{"compound": "orthorhombic NiAg4Fe5", "space_group": "Pmmm", "method": "EAM (force field)", "Debye characteristic temperature from elastic data [K]": 224.9}
{"compound": "orthorhombic ordered MgGe0.5Si0.5N2", "space_group": "Pmn21", "method": "DFT-PBEsol", "Debye characteristic temperature from elastic data [K]": 696.6}